| formula | symmetry | system | functional | result |
|---|---|---|---|---|
| IrMnHf2 | No. 123 | 193Ir Mössbauer spectrum | r2SCAN meta-GGA | Mössbauer quadrupole splitting of iridium 3.83 mm/s; Ir-site V_zz 24.8 ×10²¹ V/m²; electric field gradient asymmetry η at the iridium nucleus 0.00 |
| Pd2IrMg6 | No. 164 | 193Ir Mössbauer spectrum | r2SCAN meta-GGA | Mössbauer quadrupole splitting of iridium 0.28 mm/s; Ir-site V_zz 1.82 ×10²¹ V/m²; electric field gradient asymmetry η at the iridium nucleus 0.00 |
| Ir2NbTi5 | No. 115 | 193Ir Mössbauer spectrum | r2SCAN meta-GGA | Mössbauer quadrupole splitting of iridium -0.67 mm/s; Ir-site V_zz -4.36 ×10²¹ V/m²; electric field gradient asymmetry η at the iridium nucleus 0.02 |
| Ga4AuAg3Ba2 | No. 115 | 197Au Mössbauer spectrum | r2SCAN meta-GGA | Mössbauer quadrupole splitting of gold 1.48 mm/s; Au-site V_zz 13.9 ×10²¹ V/m²; electric field gradient asymmetry η at the gold nucleus 0.00 |
| AlIr2Fe4Si | No. 115 | 193Ir Mössbauer spectrum | r2SCAN meta-GGA | Mössbauer quadrupole splitting of iridium -0.38 mm/s; Ir-site V_zz -2.30 ×10²¹ V/m²; electric field gradient asymmetry η at the iridium nucleus 0.70 |
| K2Au | I4/mcm | 197Au Mössbauer spectrum | r2SCAN meta-GGA | Mössbauer quadrupole splitting of gold -0.01 mm/s; Au-site V_zz -0.066 ×10²¹ V/m²; electric field gradient asymmetry η at the gold nucleus 0.00 |
| Zr5Co2Au2 | Cmce | 197Au Mössbauer spectrum | r2SCAN meta-GGA | Mössbauer quadrupole splitting of gold -2.38 mm/s; Au-site V_zz -22.1 ×10²¹ V/m²; electric field gradient asymmetry η at the gold nucleus 0.29 |
| Ga3IrLa3 | No. 12 | 193Ir Mössbauer spectrum | r2SCAN meta-GGA | Mössbauer quadrupole splitting of iridium 3.53 mm/s; Ir-site V_zz 22.3 ×10²¹ V/m²; electric field gradient asymmetry η at the iridium nucleus 0.41 |
| GaAu2Sr5 | No. 140 | 197Au Mössbauer spectrum | r2SCAN meta-GGA | Mössbauer quadrupole splitting of gold -1.57 mm/s; Au-site V_zz -14.1 ×10²¹ V/m²; electric field gradient asymmetry η at the gold nucleus 0.56 |
| Au2Ag3Cu4 | No. 12 | 197Au Mössbauer spectrum | r2SCAN meta-GGA | Mössbauer quadrupole splitting of gold 0.32 mm/s; Au-site V_zz 2.87 ×10²¹ V/m²; electric field gradient asymmetry η at the gold nucleus 0.51 |
| SrIrN | P42/mmc | 193Ir Mössbauer spectrum | r2SCAN meta-GGA | Mössbauer quadrupole splitting of iridium -8.61 mm/s; Ir-site V_zz -55.8 ×10²¹ V/m²; electric field gradient asymmetry η at the iridium nucleus 0.05 |
| AuPd2Ba2 | No. 12 | 197Au Mössbauer spectrum | r2SCAN meta-GGA | Mössbauer quadrupole splitting of gold 3.23 mm/s; Au-site V_zz 30.4 ×10²¹ V/m²; electric field gradient asymmetry η at the gold nucleus 0.09 |
| MgHfIr2 | P4/mmm | 193Ir Mössbauer spectrum | r2SCAN meta-GGA | Mössbauer quadrupole splitting of iridium 2.10 mm/s; Ir-site V_zz 13.2 ×10²¹ V/m²; electric field gradient asymmetry η at the iridium nucleus 0.41 |
| Pd2AuAl2 | Cmc21 | 197Au Mössbauer spectrum | r2SCAN meta-GGA | Mössbauer quadrupole splitting of gold 0.62 mm/s; Au-site V_zz 5.82 ×10²¹ V/m²; electric field gradient asymmetry η at the gold nucleus 0.26 |
| AuCs2ICl6 | No. 139 | 197Au Mössbauer spectrum | r2SCAN+rVV10 | Mössbauer quadrupole splitting of gold -3.10 mm/s; Au-site V_zz -29.3 ×10²¹ V/m²; electric field gradient asymmetry η at the gold nucleus 0.00 |
| K3AuI2 | Immm | 197Au Mössbauer spectrum | r2SCAN+rVV10 | Mössbauer quadrupole splitting of gold 0.14 mm/s; Au-site V_zz 1.31 ×10²¹ V/m²; electric field gradient asymmetry η at the gold nucleus 0.05 |
| In2AuHf | No. 123 | 197Au Mössbauer spectrum | r2SCAN meta-GGA | Mössbauer quadrupole splitting of gold 1.90 mm/s; Au-site V_zz 18.0 ×10²¹ V/m²; electric field gradient asymmetry η at the gold nucleus 0.00 |
| Ga3Au2Sc3 | No. 189 | 197Au Mössbauer spectrum | r2SCAN meta-GGA | Mössbauer quadrupole splitting of gold 1.10 mm/s; Au-site V_zz 10.3 ×10²¹ V/m²; electric field gradient asymmetry η at the gold nucleus 0.00 |
| SnAuCsSe3 | No. 12 | 197Au Mössbauer spectrum | r2SCAN+rVV10 | Mössbauer quadrupole splitting of gold -5.49 mm/s; Au-site V_zz -51.8 ×10²¹ V/m²; electric field gradient asymmetry η at the gold nucleus 0.07 |
| Ga4IrMg | No. 51 | 193Ir Mössbauer spectrum | r2SCAN meta-GGA | Mössbauer quadrupole splitting of iridium -0.67 mm/s; Ir-site V_zz -4.25 ×10²¹ V/m²; electric field gradient asymmetry η at the iridium nucleus 0.39 |
| Ca3Pt2Au | P4/mmm | 197Au Mössbauer spectrum | r2SCAN meta-GGA | Mössbauer quadrupole splitting of gold 0.08 mm/s |
| IrRu2V | No. 40 | 193Ir Mössbauer spectrum | r2SCAN meta-GGA | Mössbauer quadrupole splitting of iridium -0.39 mm/s; Ir-site V_zz -2.27 ×10²¹ V/m²; electric field gradient asymmetry η at the iridium nucleus 0.80 |
| Al2Au2Ba | No. 139 | 197Au Mössbauer spectrum | r2SCAN meta-GGA | Mössbauer quadrupole splitting of gold 1.21 mm/s; Au-site V_zz 11.4 ×10²¹ V/m²; electric field gradient asymmetry η at the gold nucleus 0.00 |
| Mg3Ru2IrSn3 | P-62m | 193Ir Mössbauer spectrum | r2SCAN meta-GGA | Mössbauer quadrupole splitting of iridium 2.76 mm/s; Ir-site V_zz 17.9 ×10²¹ V/m²; electric field gradient asymmetry η at the iridium nucleus 0.00 |
| AuIrLa3 | No. 63 | 193Ir Mössbauer spectrum | r2SCAN meta-GGA | Mössbauer quadrupole splitting of iridium 1.18 mm/s; Ir-site V_zz 6.74 ×10²¹ V/m²; electric field gradient asymmetry η at the iridium nucleus 0.92 |
| AuPtSrBa | No. 156 | 197Au Mössbauer spectrum | r2SCAN meta-GGA | Mössbauer quadrupole splitting of gold -5.14 mm/s; Au-site V_zz -48.5 ×10²¹ V/m²; electric field gradient asymmetry η at the gold nucleus 0.00 |
| In4Au2Ba3 | No. 12 | 197Au Mössbauer spectrum | r2SCAN meta-GGA | Mössbauer quadrupole splitting of gold 4.11 mm/s; Au-site V_zz 38.6 ×10²¹ V/m²; electric field gradient asymmetry η at the gold nucleus 0.13 |
| Sc3AuSi3 | C2/m | 197Au Mössbauer spectrum | r2SCAN meta-GGA | Mössbauer quadrupole splitting of gold 1.67 mm/s; Au-site V_zz 15.6 ×10²¹ V/m²; electric field gradient asymmetry η at the gold nucleus 0.26 |
| AuPt5 | No. 12 | 197Au Mössbauer spectrum | r2SCAN meta-GGA | Mössbauer quadrupole splitting of gold -0.19 mm/s; Au-site V_zz -1.77 ×10²¹ V/m²; electric field gradient asymmetry η at the gold nucleus 0.23 |
| SnGaAuPdBa | No. 129 | 197Au Mössbauer spectrum | r2SCAN meta-GGA | Mössbauer quadrupole splitting of gold 0.42 mm/s; Au-site V_zz 3.95 ×10²¹ V/m²; electric field gradient asymmetry η at the gold nucleus 0.00 |
| AlZnIrCa | No. 12 | 193Ir Mössbauer spectrum | r2SCAN meta-GGA | Mössbauer quadrupole splitting of iridium -0.73 mm/s; Ir-site V_zz -4.76 ×10²¹ V/m²; electric field gradient asymmetry η at the iridium nucleus 0.03 |
| Au6Ag | No. 148 | 197Au Mössbauer spectrum | r2SCAN meta-GGA | Mössbauer quadrupole splitting of gold 0.35 mm/s; Au-site V_zz 3.24 ×10²¹ V/m²; electric field gradient asymmetry η at the gold nucleus 0.26 |